cubic AuAl2 (space group Fm-3m, cubic), Ca_Al defect by RPBE on r2SCAN geometries (remark: not checked against measurements; may not be converged with the cell's size) → defect formation energy of dissolved Ca, chemical potentials fixed by bulk Ca and bulk Al 0.71 eV
amorphous InZnO_x (In/Zn = 1/2), O atom (bonded to 2 In and 2 Zn at 1.99 to 2.16 Å) (the lower in coupling of 2 such), non-defective cell, melt-quench realization 3 by DFT-r2SCAN (remark: such values missed their lab check; a learned potential made the glass) → electric quadrupole coupling constant C_Q of the O-17 nucleus 1.27 MHz, ηQ 0.59
In2O3 in the amorphous phase, In atom (bonded to 6 O; 3.74 Å from the defect) at an O vacancy (charge +2; the missing O was bonded to 4 In; nearest metals In at 2.1 Å, In at 2.3 Å, In at 2.6 Å, In at 2.7 Å and In at 3.3 Å) by LAK on r2SCAN geometries (remark: such values missed their lab check, which had only other elements; a learned potential made the glass) → ¹¹⁵In C_Q 171 MHz
alpha-quartz SiO2 (space group P3221), S on O's site next to a vacancy of Si, charge +1, spin 1/2, about C1 symmetry, nucleus: Si with 4 O at 1.59 to 1.66 Å, 2.91 Å from the atom with the most spin by r2SCAN on HSE06 geometries (remark: this charge is never the stable one) → site spin magnetisation (Voronoi-cell integration) 0.002 electrons
wurtzite ZnO (space group P63mc), Ag on Zn's site next to N on O's site, charge 0, spin 1, about C1 symmetry, nucleus: Zn with 3 O at 1.95 to 1.98 Å and 1 N at 1.98 Å, 1.98 Å from the atom with the most spin by DD-PBE0 on HSE06 geometries (remark: the ground state is unsure; the isotropic part lacks core polarization) → a_iso(⁶⁷Zn) -10.6 MHz, ⁶⁷Zn dipolar hyperfine coupling T (A∥ = a_iso + 2T) 2.13 MHz
SiHCl2–H bond-breaking step SiH2Cl2* → SiHCl2* + H* on Si-terminated CoSi2(111) with 1.3 iPr-amd nm⁻² preadsorbed, 1.49 nm² cell, iPr-amd: N,N'-diisopropylacetamidinate by harmonic transition-state theory on rev-vdW-DF2 (remark: this method missed its lab check on clean surfaces' barriers) → log10 of the rate constant of the forward reaction in s⁻¹ at 200 °C 4.8, log10 of the rate constant of the forward reaction in s⁻¹ at 300 °C 6.1, log10 of the rate constant of the forward reaction in s⁻¹ at 400 °C 7.0, log10 of the reverse rate constant in s⁻¹ at 300 °C, per site at unit coverages -2.6, common logarithm of the reaction probability per surface collision from the gas phase at 300 °C, layer blocking not included -6.7
reaction Rh(CH2CHCHCH2)(Cp)* → Rh(CH2CHCCH2)(Cp)* + H* on Rh(211) precovered with 1.7 (Cp) per nm², supercell area of 1.78 nm² by harmonic transition-state theory on optB88-vdW//rev-vdW-DF2 (remark: the same calculation in rev-vdW-DF2 missed its lab check on clean surfaces' barriers; the layer rearranges into a higher form than its reference, and a lower one may exist; the search may have missed a lower arrangement of the layer; may be too fast, as any rise to the separated fragments isn't counted) → log10 of the rate constant of the forward reaction in s⁻¹ at 200 °C 5.3, log10 of the rate constant of the forward reaction in s⁻¹ at 300 °C 6.5, log10 of the rate constant of the forward reaction in s⁻¹ at 400 °C 7.4, common logarithm of the reaction probability per surface collision from the gas phase at 300 °C, layer blocking not included 0.0
zincblende SiGe (space group F-43m, cubic), Pt_Si defect, an ordered alloy, charge +1, spin 1/2, about C3v symmetry, nucleus: Ge with 4 Si at 2.40 to 2.41 Å, 6.12 Å from the atom with the most spin, mean of 3 alike by DD-PBE0 on HSE06 geometries (remark: sensitive to the k-mesh; the isotropic part lacks core polarization) → ⁷³Ge Fermi contact hyperfine interaction -4.29 MHz, ⁷³Ge anisotropic hf coupling A_aniso (A∥ = A_iso + 2A_aniso) -0.88 MHz
Si(111), with one F on each top Si atom, etch step (*Si)3SiF + NF3(g) → (*Si)2SiF2 + *Si(NF2) (NF3 breaking the Si-Si back bond), 1.15 nm² cell by r2SCAN+rVV10 (remark: a structure isn't fully relaxed; the saddle covers only part of the step) → zero-point energy correction to the transition-state energy, relative to the separated reactants -0.02 eV
4H-SiC, vanadium dopant on a Si site complexed with a C self-interstitial, 4H polytype, charge 0, spin 1/2, on the quasi-cubic site of Si, about Cs symmetry, nucleus: C with 1 C at 1.34 Å, 2 Si at 1.85 Å and 1 V at 2.04 Å, 2.04 Å from the atom with the most spin by DFT-HSE06 → isotropic ¹³C hyperfine coupling constant -22.4 MHz, ¹³C anisotropic hyperfine parameter b (A∥ = a + 2b) 7.90 MHz, site spin magnetisation (Voronoi-cell integration) 0.027 electrons, s contribution to the site's PAW-sphere spin magnetisation -0.003 electrons, p-orbital spin population in the atom's PAW sphere 0.012 electrons
slab model of the orthorhombic Pbcn ZrO2 (101) surface (free-standing, 5 cation layers), clean slab, indexed to a 5.0 × 5.6 × 5.2 Å bulk cell by r2SCAN+rVV10 (remark: not checked against measurements; the Pbcn crystal isn't quite a minimum; it may have no barrier to the lower form; only metastable) → layer-resolved ECoN, cation layer 1 from the higher-E_vac surface 4.7
cubic AlAs (space group F-43m, cubic), Al primary knock-on atom (PKA), PKA coordinated by 4 As, 144-atom supercell, 0 K, recoil direction [-1 -0.72 0.65], 11° from the direction to a bonded neighbor, impact parameter 0.5 Å with the As atom 2.4 Å ahead by r2SCAN molecular dynamics → peak kinetic energy of any non-PKA atom (6.91 eV recoil) 3.4 eV, peak kinetic energy of any non-PKA atom (8.29 eV recoil) 4.1 eV, peak kinetic energy of any non-PKA atom (9.95 eV recoil) 5.1 eV, peak kinetic energy of any non-PKA atom (11.9 eV recoil) 6.2 eV, peak kinetic energy of any non-PKA atom (14.3 eV recoil) 7.6 eV, peak kinetic energy of any non-PKA atom (17.2 eV recoil) 9.2 eV
rutile TiO2, F_O–F_O pair, charge +1, spin 1/2, about C1 symmetry, nucleus: Ti with 6 O at 1.86 to 2.03 Å, 2.87 Å from the atom with the most spin by r2SCAN on HSE06 geometries (remark: not checked against measurements; this charge is never the stable one) → quadrupole coupling constant eQV_zz/h for titanium-47 24.4 MHz
θ-Al2O3, Hf_Al–H_i pair, charge -1, spin 1/2, on the Al site with 6 O at a mean 1.93 Å, about Cs symmetry, nucleus: Al with 4 O at 1.77 to 1.86 Å, 2.88 Å from the atom with the most spin by DFT-HSE06 (remark: the isotropic part lacks core polarization) → smallest-magnitude principal value of the ²⁷Al hyperfine tensor 177 MHz, principal ²⁷Al hyperfine coupling of second-largest magnitude 181 MHz, largest-magnitude principal value of the ²⁷Al hyperfine tensor 229 MHz
aqueous cleavage of the Si-Si bond of SiF-Si at a corner of a ten-atom cage cut from silicon and capped with H, as on a (111) face (a cluster model of silicon) by water (helped by H3PO4), plus 3 explicit H2O, etchant conc. 1 M, proceeding associatively by LC-ωPBE-D3(BJ)/SMD//B3LYP-D4 (remark: this method missed its lab check) → Gibbs free energy of the reactant complex relative to the separated reactants at 25 °C 24.5 kJ/mol, Gibbs free energy of the first transition state (Si-O bond formation) relative to the separated reactants at 25 °C 96.7 kJ/mol, G(adduct intermediate) − G(separated reactants) at 25 °C 78.2 kJ/mol, Gibbs energy at 25 °C of the second activated complex (Si–Si bond scission and 2 hydrogen transfers) taking the separated reactants as zero 119.5 kJ/mol, G_rel of the product complex (25 °C, reference: infinitely separated reactants) -43.2 kJ/mol
reaction CoH(PF3)4* → CoH(PF3)3* + PF3* on the Co/Si termination of CoSi(100) precovered by I at 3.8 per nm², supercell area of 1.56 nm² by harmonic transition-state theory on optB88-vdW//rev-vdW-DF2 (remark: the same calculation in rev-vdW-DF2 missed its lab check on clean surfaces' barriers; the search may have missed a lower arrangement of the layer; may be too fast, as any rise to the separated fragments isn't counted) → log10 of the rate constant of the forward reaction in s⁻¹ at 200 °C -0.8, log10 of the rate constant of the forward reaction in s⁻¹ at 300 °C 1.5, log10 of the rate constant of the forward reaction in s⁻¹ at 400 °C 3.1, common logarithm of the reaction probability per surface collision from the gas phase at 300 °C, layer blocking not included -8.1
second transition state in the aqueous cleavage of the Zn-O bond of Zn(OH)(H2O)2-OSn(OH)3 (a cluster model of an oxide of In, Ga, Zn or Sn, such as IGZO or ITO) by H2O2 (keeping its O-O bond), 3 further explicit waters, etchant at 1 mol/L, a path on which the metal first binds the new group; at this point: H transfer by B3LYP-D4/C-PCM → r(Zn–O_leaving) 2.043 Å, magnitude of the imaginary wavenumber 535 1/cm
an N dangling bond (backed by two Ga and one Al) with added F near the interface of Si3N4 on the polar faces of Al0.25Ga0.75N, 1.1 Å into the Al0.25Ga0.75N from interface 2, the N face, (000-1), of Al0.25Ga0.75N against Si3N4 by TASK (remark: one site in one model; shallow levels aren't counted; a lower structure may be missing; the passivant doesn't stay bonded at the defect; the defect moves or rebonds away from this site; the carrier is trapped on other atoms nearby) → q(EF = E_VBM), Al0.25Ga0.75N 4 e, stable charge state for the Fermi level at the Al0.25Ga0.75N conduction band minimum -2 e
α-MoO3(010) (initially bare) at a coverage of 5.4 HF/nm², 1.29 nm² supercell by r2SCAN+rVV10 (remark: a rebuilt layer, which a real surface needn't reach; from a provisional projection; the slab may be too thin) → ICOHP(F-Mo), mean for added F bonded to 1 Mo -5.37 eV, average covalent bond order ICOBI between F and Mo for newly added F bonded to 1 Mo 0.68
wurtzite AlN (space group P6_3mc, hexagonal), O_N–Ti_Al pair, charge 0, spin 1, about Cs symmetry, nucleus: N with 3 Al at 1.85 to 1.86 Å and 1 Ti at 2.14 Å, 2.14 Å from the atom with the most spin by DFT-HSE06 → p-orbital spin population in the atom's PAW sphere -0.002 electrons
gas-phase reaction Rh(CH3O)F5 + CH3OH → Rh(CH3O)2F4 + HF by transition-state theory with Eckart tunneling on r2SCAN-D4//ωB97X-D3(BJ) (remark: the same calculation in ωB97M-V missed its lab check on rates; spin-contaminated; a ground state's spin is unsure; needs a change of spin, so may be far slower; another path, which needs no crossing of spins, may set the rate; overstated, as the saddle lies below the reactants) → decadic logarithm of the limiting high-pressure rate constant k∞ in cm³ molecule⁻¹ s⁻¹ at 100 °C on the quartet potential energy surface -16.7, decadic logarithm of the limiting high-pressure rate constant k∞ in cm³ molecule⁻¹ s⁻¹ at 200 °C on the quartet potential energy surface -15.9, decadic logarithm of the limiting high-pressure rate constant k∞ in cm³ molecule⁻¹ s⁻¹ at 300 °C on the quartet potential energy surface -15.3, decadic logarithm of the limiting high-pressure rate constant k∞ in cm³ molecule⁻¹ s⁻¹ at 400 °C on the quartet potential energy surface -14.9
single platinum adatom on silver (111) subjected to 3% in-plane biaxial compression by r2SCAN+rVV10 (remark: this method missed its lab check on metal adatoms) → adatom binding energy relative to the free atom (negative = bound) -3.968 eV
h-BN, C_B–V_N pair, at the measured lattice, charge 0, atom: N with 1 C at 1.38 Å and 2 B at 1.46 to 1.47 Å, 1.4 Å from the defect by DFT-r2SCAN (remark: the vacancy's electrons may be shared out unevenly) → net Bader charge on N in the ground state -1.92 e, N Bader charge variation ΔQ with respect to the perfect lattice 0.30 e
PtAl2 (space group Fm-3m), fluorite-type structure, under a constant hydrostatic pressure of 4 GPa, in tension along [100], other stresses relaxed, stress and strain counted from the hydrostatic state by DFT-r2SCAN → lateral strain ε_lat normal to the plane containing the load axis and [010] at 1% longitudinal tensile strain -0.4 %, lateral strain ε_lat normal to the plane containing the load axis and [010] at 2.5% longitudinal tensile strain -1.0 %, lateral strain ε_lat normal to the plane containing the load axis and [010] at 5% longitudinal tensile strain -1.9 %, lateral strain ε_lat normal to the plane containing the load axis and [010] at 7.5% longitudinal tensile strain -2.9 %
Al(111) with adsorbed W(CO)6 and no other surface species or termination layer, coverage 0.91 per nm², reacted: split into WC6O5 (on Al) and O (on Al), 1 C-O bond opened by rev-vdW-DF2 (remark: the same calculation in r2SCAN+rVV10 missed its lab check; other products may be lower) → adsorption energy of the reacted state relative to the gas-phase molecule (negative if exothermic) -3.00 eV
reaction Cu(P(CH3)3)(acac)* + H* → Cu(P(CH3)3)* + Hacac* on Al-terminated θ-CuAl2(001) precovered with 16.4 H per nm², 1.83 nm² cell, Hacac: acetylacetone (enol), acac: acetylacetonate by optB88-vdW//rev-vdW-DF2 (remark: the same calculation in rev-vdW-DF2 missed its lab check on clean surfaces' barriers; the surface itself rearranges; a bond is so stretched that an adsorbate may be little more than its pieces; the layer rearranges into a higher form than its reference, and a lower one may exist; an adsorbed state may be short-lived; it may split as it lands; the barrier may be far too high, as the path may not begin at the reactant's lowest pose; may include a further rebuilding of the surface; only an estimate, as no saddle converged) → barrier height from the separately adsorbed reactants 2.28 eV
Al2O3 on (0001)-oriented SiC (4H polytype), O atom (bonded to 3 Al at 1.76 to 1.94 Å; 5.4 Å from the defect's centre; 2.9 Å into the amorphous Al2O3 from the interface at the Si face (0001) of 4H-SiC) at interstitial H (charge +1; 4.0 Å into the amorphous Al2O3 from the interface at the Si face (0001) of 4H-SiC) in a stack by PBEsol ΔSCF on HSE06 geometries (remark: atoms' shifts narrowly missed their lab check; one small model of the interface) → oxygen 1s binding energy minus its average over the interior of the amorphous Al2O3 lacking the defect -0.37 eV, O 1s binding energy shift due to initial-state effects, relative to the line averaged over the interior of the amorphous Al2O3 before the defect is introduced -0.13 eV, final-state shift ΔEFS(O 1s) vs. the mean line inside a-Al2O3 without the defect -0.24 eV
InGaZnO4 in the amorphous phase, O atom (of a hydroxyl; neighbours In at 2.21 Å (which has 6 O), In at 2.22 Å (6 O), Ga at 2.23 Å (5 O); H at 0.965 Å; 0.96 Å from the defect) at interstitial H (charge +1; as a hydroxyl; nearest metals Ga at 2.6 Å, In at 2.7 Å, In at 2.7 Å, Ga at 3.0 Å and Zn at 3.4 Å) by LAK with a full core hole on r2SCAN geometries (remark: such values missed their lab check; a learned potential made the glass; includes a lasting rearrangement of the glass) → oxygen K-edge absorption threshold shift ΔE relative to the same atom in the absence of the defect 1.73 eV, O K-edge absorption centroid shift relative to the same atom without the defect 0.84 eV
product complex for the gas-phase protonolysis reaction WH3(O)F + H2 → WH4(O) + HF, spin-zero state by PBE0-D3(BJ)//ωB97X-D3(BJ) (remark: not checked against measurements) → 298 K enthalpy referenced to the isolated reactants 125.8 kJ/mol
a-In–Ga–Zn–O with cation ratio In:Ga:Zn = 1:3:2, O atom (neighbours Ga at 1.87 Å (which has 4 O), Ga at 1.88 Å (4 O), In at 2.16 Å (5 O); 2.72 Å from the defect) at an O vacancy (charge +2; the missing O was bonded to 2 In and 1 Ga; nearest metals In at 2.2 Å, Ga at 2.8 Å, In at 3.0 Å, Zn at 3.2 Å and Ga at 3.3 Å) by DFT-r2SCAN (remark: such values missed their lab check; a learned potential made the glass) → electric quadrupole coupling constant C_Q of the O-17 nucleus 6.62 MHz, ηQ 0.17
a-In–Ga–Zn–O with cation ratio In:Ga:Zn = 3:1:1, Ga atom (with a share of the trapped electrons; neighbours O at 1.82, 1.87 and 1.94 Å; nearest metal In at 2.59 Å; 2.11 Å from the defect) at an O vacancy holding one H (charge -1; as H on metal; the missing O was bonded to 2 In, 1 Ga and 1 Zn; nearest metals Zn at 2.0 Å, Ga at 2.1 Å, In at 2.3 Å, In at 2.5 Å and In at 3.2 Å) by HSE06 on r2SCAN geometries (remark: such values missed their lab check; a learned potential made the glass; it may ionize in a larger cell; metals trap two of the electrons, and in HSE06 such forms are almost never as stable as charge +1) → C_Q (e²qQ/h) of ⁷¹Ga 27.4 MHz, ηQ 0.20
tetragonal NbP (space group I4_1md, tetragonal), suspended (100)-oriented film, 1.84 nm in thickness,, 11-monolayer film, J ∥ [001], 300 K by RPBE on rescaled r2SCAN geometries (remark: not checked against measurements; functionals differ widely on its moments; very sensitive to the Fermi level; another spin state competes) → width-normalized ballistic conductance 1.49 G₀/nm, G_ballistic/A 0.0626 ×10¹⁵ S/m², specific ballistic conductance (G/A) divided by its bulk value 2.38, conductivity ratio σ/σ_bulk assuming equal, constant relaxation times 1.09